Calculated properties

CdHg2MgTe4 (No. 156) / MACE-MPA-0 (machine-learned potential) / elastic constant C44 10.64 GPa / Poisson's ratio (Hill average) 0.333 / longitudinal speed of sound in a polycrystal 2.882 km/s / transverse speed of sound in a polycrystal 1.444 km/s / elastic Debye temperature 145.4 K
O6Ta2V (No. 136) / r²SCAN (remark: not the ground state) / elastic constant C44 85.95 GPa / largest spin moment on one atom 2.214 μB / Poisson's ratio (Hill average) 0.305 / longitudinal speed of sound in a polycrystal 6.439 km/s / transverse speed of sound in a polycrystal 3.412 km/s / elastic Debye temperature 502.7 K
CoFeTi2 (No. 123) / SevenNet-l3i5 (machine-learned potential) / elastic constant C44 35.28 GPa / Poisson's ratio (Hill average) 0.390 / longitudinal speed of sound in a polycrystal 5.973 km/s / transverse speed of sound in a polycrystal 2.533 km/s / elastic Debye temperature 362.8 K
HgInPS (R3m), on the lattice of HgInPSe / PET-OMat-S (machine-learned potential) / elastic constant C44 20.22 GPa / Poisson's ratio (Hill average) 0.246 / longitudinal speed of sound in a polycrystal 3.530 km/s / transverse speed of sound in a polycrystal 2.048 km/s / elastic Debye temperature 221.9 K
Al3Ni2 (No. 139) / MACE-MPA-0 (machine-learned potential) / elastic constant C44 101.1 GPa / Poisson's ratio (Hill average) 0.371
La2Co2Si (R-3m) / MACE-MPA-0 (machine-learned potential) (remark: doubtful: the cell is unstable against strain in DFT) / elastic constant C44 10.67 GPa / Poisson's ratio (Hill average) 0.312 / longitudinal speed of sound in a polycrystal 3.698 km/s / transverse speed of sound in a polycrystal 1.933 km/s / elastic Debye temperature 227.2 K
MnNi6Zn (No. 187) / MACE-MPA-0 (machine-learned potential) / elastic constant C44 52.97 GPa / Poisson's ratio (Hill average) 0.327 / longitudinal speed of sound in a polycrystal 5.439 km/s / transverse speed of sound in a polycrystal 2.759 km/s / elastic Debye temperature 408.5 K
Ba3Bi4Cu2Mg2 (No. 164) / PBEsol / elastic constant C44 26.89 GPa / Poisson's ratio (Hill average) 0.241 / longitudinal speed of sound in a polycrystal 3.243 km/s / transverse speed of sound in a polycrystal 1.895 km/s / elastic Debye temperature 198.8 K
Ga5In2P7 (No. 160) / PET-OMat-S+D3(BJ) (machine-learned potential) / elastic constant C44 36.24 GPa / Poisson's ratio (Hill average) 0.267 / Vickers hardness (empirical estimate) 6.284 GPa / longitudinal speed of sound in a polycrystal 5.484 km/s / transverse speed of sound in a polycrystal 3.092 km/s / elastic Debye temperature 367.4 K
Sn2Te (No. 194) / PBEsol / elastic constant C44 32.03 GPa / Poisson's ratio (Hill average) 0.382
Hg2KSb2Tl (No. 164) / r²SCAN / elastic constant C44 11.89 GPa / Poisson's ratio (Hill average) 0.266 / longitudinal speed of sound in a polycrystal 2.400 km/s / transverse speed of sound in a polycrystal 1.356 km/s / elastic Debye temperature 139.7 K
MoSe2 (No. 205) / PBEsol / elastic constant C44 38.30 GPa / largest spin moment on one atom 1.536 μB / Poisson's ratio (Hill average) 0.301 / longitudinal speed of sound in a polycrystal 4.948 km/s / transverse speed of sound in a polycrystal 2.639 km/s / elastic Debye temperature 324.7 K
wurtzite HgTe (P63mc), on the lattice of CdTe / PBEsol / elastic constant C44 11.35 GPa / Poisson's ratio (Hill average) 0.362 / longitudinal speed of sound in a polycrystal 2.790 km/s / transverse speed of sound in a polycrystal 1.296 km/s / elastic Debye temperature 133.8 K [experiment: unstrained HgTe (F-43m): Poisson's ratio = 0.35 (290 K, Hill average from single-crystal stiffnesses), longitudinal speed of sound = 2.76 km/s (298 K), Debye temperature = 138 K]
RbNa2Au3BiP (R3m) / SevenNet-0 (machine-learned potential) (remark: doubtful: it relaxed to a cell whose proportions differ from the given one's by over 8%) / elastic constant C44 8.80 GPa / Poisson's ratio (Hill average) 0.333 / longitudinal speed of sound in a polycrystal 2.006 km/s / transverse speed of sound in a polycrystal 1.004 km/s / elastic Debye temperature 110.0 K
In3MnS8Zn2 (No. 166) / SevenNet-l3i5 (machine-learned potential) / elastic constant C44 18.27 GPa / Poisson's ratio (Hill average) 0.351 / longitudinal speed of sound in a polycrystal 4.704 km/s / transverse speed of sound in a polycrystal 2.252 km/s / elastic Debye temperature 271.9 K
Mo4W3 (No. 139) / r²SCAN / elastic constant C44 120.7 GPa / Poisson's ratio (Hill average) 0.297 / longitudinal speed of sound in a polycrystal 5.810 km/s / transverse speed of sound in a polycrystal 3.125 km/s / elastic Debye temperature 414.4 K
HfNTi (No. 129) / PET-OMat-S (machine-learned potential) / elastic constant C44 119.2 GPa / Poisson's ratio (Hill average) 0.239 / longitudinal speed of sound in a polycrystal 5.725 km/s / transverse speed of sound in a polycrystal 3.352 km/s / elastic Debye temperature 461.7 K
NZr3 (No. 182), in the Zr3O lattice / SevenNet-0 (machine-learned potential) / elastic constant C44 43.87 GPa / Poisson's ratio (Hill average) 0.366 / longitudinal speed of sound in a polycrystal 5.477 km/s / transverse speed of sound in a polycrystal 2.517 km/s / elastic Debye temperature 320.6 K
Cu2SnP2 (P-3m1) / PET-MAD-S 1.6 (machine-learned potential) / elastic constant C44 53.24 GPa / Poisson's ratio (Hill average) 0.313 / longitudinal speed of sound in a polycrystal 4.804 km/s / transverse speed of sound in a polycrystal 2.508 km/s / elastic Debye temperature 327.2 K
Al5As4B2P3 (No. 160) / PET-OMat-S (machine-learned potential) / elastic constant C44 40.74 GPa / Poisson's ratio (Hill average) 0.265 / Vickers hardness (empirical estimate) 6.862 GPa / longitudinal speed of sound in a polycrystal 6.550 km/s / transverse speed of sound in a polycrystal 3.706 km/s / elastic Debye temperature 454.4 K
Ni3PtY4 (No. 123) / MACE-MPA-0 (machine-learned potential) / elastic constant C44 25.31 GPa / Poisson's ratio (Hill average) 0.346 / longitudinal speed of sound in a polycrystal 4.127 km/s / transverse speed of sound in a polycrystal 2.004 km/s / elastic Debye temperature 246.5 K
GeIr4Sc2Sn (No. 129) / PET-OMat-S (machine-learned potential) / elastic constant C44 80.55 GPa / Poisson's ratio (Hill average) 0.319 / longitudinal speed of sound in a polycrystal 4.597 km/s / transverse speed of sound in a polycrystal 2.372 km/s / elastic Debye temperature 312.5 K
Br2Cl4Rb2S (No. 139) / PET-OMat-S (machine-learned potential) / elastic constant C44 6.60 GPa / Poisson's ratio (Hill average) 0.223 / longitudinal speed of sound in a polycrystal 2.328 km/s / transverse speed of sound in a polycrystal 1.389 km/s / elastic Debye temperature 145.5 K
Ga5N2P2Sb (No. 119) / PET-OMat-S (machine-learned potential) / elastic constant C44 50.16 GPa / Poisson's ratio (Hill average) 0.288 / longitudinal speed of sound in a polycrystal 5.188 km/s / transverse speed of sound in a polycrystal 2.833 km/s / elastic Debye temperature 356.8 K